DFT results

C3H6KNO5 (P2_1/c) by r2SCAN+rVV10 -> 46 component of the elastic stiffness tensor in Voigt notation 0.6 GPa
KGaUCl6 (P-31c) by r2SCAN+U shifted to the HSE06 gap -> n(E ⊥ c) at 589 nm 1.78, c-axis refractive index at 589 nm 1.72
NaLaCoWO6 (P2_1) by r2SCAN+U -> 11 component of the elastic stiffness tensor in Voigt notation 227 GPa, 12 component of the elastic stiffness tensor in Voigt notation 95.2 GPa, 13 component of the elastic stiffness tensor in Voigt notation 108 GPa, 22 component of the elastic stiffness tensor in Voigt notation 218 GPa, 23 component of the elastic stiffness tensor in Voigt notation 98.6 GPa, 33 component of the elastic stiffness tensor in Voigt notation 208 GPa
TaPd2Au6 (C2/m) by r2SCAN meta-GGA -> Ta-5d N(E_F) per eV per Ta atom 1.70, Pd-4d N(E_F) per eV per Pd atom 0.45, Au-5d N(E_F) per eV per Au atom 0.15
RbPaSe2S (P4/mmm) by r2SCAN+rVV10 -> calculated E_gap 1.1 eV
C6H13N15O5 (P-1) by r2SCAN+rVV10 shifted to the HSE06 gap -> refractive index n at 38° from [100] (λ = 589 nm) 1.53, refractive index n at 50° from [010] (λ = 589 nm) 1.88, refractive index (589 nm, 42° from c) 2.00
ZrCo4Sn (F-43m) by r2SCAN meta-GGA -> calculated E_gap 0.0 eV
ThCr2Si2-type TbIr2Si2 by r2SCAN meta-GGA -> 400–700 nm absorption cross section per volume of a sphere in water in the small-particle limit 18 μm²/μm³, 700–1350 nm absorption cross section per volume of a sphere in water in the small-particle limit 5.3 μm²/μm³
Nb2SbO7F (Cmmm) by r2SCAN with spin–orbit coupling -> r2SCAN E_g w/ SOC 2.16 eV
La2TiPdAs2O2 (P-4m2) by r2SCAN meta-GGA -> NN La–O separation 2.38 Å, NN Pd–As separation 2.54 Å, NN Ti–As separation 2.54 Å
Zr2ZnC (R-3m) by r2SCAN meta-GGA -> real permittivity ε′ at 633 nm 2.3, optical dielectric constant (imaginary part, 633 nm) 13
YAuZnGa2 (I-4m2) by r2SCAN meta-GGA -> ħω_p (intraband, unscreened) 5.98 eV, smallest eigenvalue of the unscreened plasma frequency tensor 5.53 eV, lowest plasmon energy 13.47 eV, plasmonic FOM (−Re ε/Im ε) at 633 nm 0.04, solar-weighted absorptance of an optically thick sample 40 %, VLT (10 nm film) 31 %